Simulation summary

Crystal  Symmetry  System  Functional  Density of states within about 0.4 eV of the Fermi level [states/eV per atom]  Spin polarisation near the Fermi level [%]  Largest spin moment on one atom [μB]
FeCo₄Ni₈  C2/m, No. 12  at 6 GPa  DFT-PBEsol  1.121  -59.90  2.602